With rev-vdW-DF2, we obtain for Pt(cyclo[CCHCHCHCH])(CH3)3 adsorbed on Pt(111) (remark: an adsorbate's ring lies on the surface, and has nearly left its metal; a pose with a barely broken bond is lower; some starts fell apart, so it may be short-lived) a shortest adsorbate-surface Pt-Pt bond length of 2.68 Å, a closest C(ads)–Pt(surf) contact of 2.06 Å, a maximum Pt-C bond length within the adsorbate of 2.20 Å and a longest C-C bond length in the adsorbate of 1.51 Å.